Simulation summary

glassy GeS2, reaction Ge-S + HF → Ge-F + H-S of one molecule with one Ge-S bond, single site picked for low TS energy, d(Ge–S) = 2.25 Å, attacked Ge coordination 4 S, leaving S coordination 2 Ge, ∠Ge–S–Ge = 104°, results for the product | r²SCAN+rVV10 (remark: a learned potential made the glass; other bonds change too) | q_Bader(attacked Ge) 1.66 e | Bader charge q(S) of the leaving atom -0.42 e | net atomic charge of the molecule's F from Bader analysis -0.74 e | q_Bader(transferred H) 0.21 e
glassy GeO2, reaction Ge-O + HF → Ge-F + H-O of one molecule with one Ge-O bond, for one 1.75 Å bond taken as typical, leaving O linking 2 Ge at 132°, attacked Ge 4-fold coordinated by O, before uptake of the gas molecule | r²SCAN+rVV10 (remark: a learned potential made the glass) | q_Bader(attacked Ge) 2.50 e | Bader charge q(O) of the leaving atom -1.26 e